First-principles data

Formula	System	Functional	Mean net Bader charge of Zn [e]	Mean net Bader charge of Li [e]	Mean net Bader charge of Y [e]	Mean net Bader charge of O [e]
layered hexagonal phase of ZnO containing lithium at 16.7% and yttrium at 16.7% of the cation sites, constrained to stay flat	stress-free, Zn₃₂Li₈Y₈O₄₈ SQS supercell, one configuration	r2SCAN+rVV10	1.29	0.90	2.15	-1.37